Calculated properties

amorphous InGaZnO4 of low density (5.53 g/cm³), nearest metal to an H on metal at interstitial H (charge -1)
functional: LAK on r2SCAN geometries
remark: such values missed their lab check; a learned potential made the glass; some sites include a lasting rearrangement of the glass; most sites probably have a lower form
absolute ⁶⁷Zn C_Q (mean of 15 sites where that metal is Zn): 21.5 MHz
min abs(C_Q) of ⁶⁷Zn over 15 sites where the atom is Zn: 10.8 MHz
largest absolute ⁶⁷Zn NQCC (C_Q) of 15 sites with Zn in that position: 38.6 MHz
site-to-site variation in the absolute ⁶⁷Zn quadrupole coupling constant C_Q (1σ, 15 zinc sites): 8.8 MHz
size of the quadrupole coupling C_Q of ⁶⁷Zn (mean over the 8 sites where it's bonded to 3 O and 1 H): 23.0 MHz
size of the quadrupole coupling C_Q of ⁶⁷Zn (mean over the 6 sites where it's bonded to 4 O and 1 H): 20.5 MHz